## Hf2GeSiO8 (Cmm2)
PBEsol results
volume per atom: 10.4 Å^3/atom